Simulation summary

ScMoN (P4/nmm) was studied in DFT (r2SCAN), where its ΔH_f equals -1.30 eV atom⁻¹.
Zn2GeSiN4 (Pmn21) was studied in DFT (r2SCAN), where its V/N equals 10.8 Å³/atom.
AgGaSeS (Cc) was studied in r2SCAN+rVV10, where its electron effective mass m* equals 0.15 m0.
barium thiocyanate (C2/c) was studied in r2SCAN+rVV10, where its ΔH_f equals -0.60 eV atom⁻¹.
Within r2SCAN+rVV10, Ag2Se (Pnma) is found to have a bulk modulus B of 74 GPa.
barium disilicate (Cmce) was studied in hybrid DFT (HSE06), where its electron Fermi-surface complexity factor calculated with the HSE06 hybrid functional equals 1, its m_e* (HSE06, lightest direction) equals 0.40 m0, its HSE06 conduction-band effective mass in the heavy-mass direction equals 0.60 m0, its minimum vertical separation between the two lowest conduction bands near the CBM (HSE06) equals 0.50 eV, its assured electron Fermi-surface complexity factor N_v*K* at the HSE06 level equals 1 and its assured m*_DOS,e (HSE06) equals 0.45 m0.
sodium trivanadate (P2₁/m) was studied in hybrid DFT (HSE06), where its theoretical E_g (direct) equals 3.36 eV.
Within DFT (r2SCAN), TlNb6Te8 (P-3) is found to have a ΔH_f of -0.53 eV atom⁻¹.
Li₄MgHg (P2₁/m) was studied in DFT (r2SCAN), where its net magnetization equals 0.00 Bohr magnetons per atom.
The (001) facet of NiGeSb (Pbca) was studied in DFT (r2SCAN) (remark: on (001), O next to Sb, H to Ni), where its energy barrier for dissociating gaseous H₂O on the surface (r²SCAN) equals 0.79 eV, its r2SCAN activation energy for dissociation of adsorbed H₂O equals 1.07 eV, its energy of the H₂O dissociation transition state with the r2SCAN functional equals 0.79 eV and its E_ads(dissociated H₂O, adjacent fragments, r2SCAN) equals -0.15 eV.
Within r2SCAN+rVV10, Ag₃SnSe₄ (I-42m) is found to have a ΔH_f of -0.19 eV atom⁻¹.
Zr_Ta in Li₈TaNb₇O₂₄ (R3) was studied in the study of a defect (r2SCAN, along one configuration coordinate), where its FWHM of the defect emission band at room temperature equals 0.72 eV and its Huang-Rhys factor of the defect equals 23.0.